PET-OMat-S (machine-learned potential) run on InCu3Au4Sn4 intermetallic (C2/m) finished: formation energy from the elements = -0.1 eV/atom